Computed values

With DD-PBE0 on HSE06 geometries, we obtain for Sn on Si's site next to interstitial Fe in diamond cubic Si (space group Fd-3m) (charge +1, spin 3/2, about C2v symmetry, nucleus: Si with 4 Si at 2.34 to 2.36 Å, 4.55 Å from the atom with the most spin, mean of 4 alike) an integrated spin magnetization in the atom's Voronoi volume of 0.009 electrons.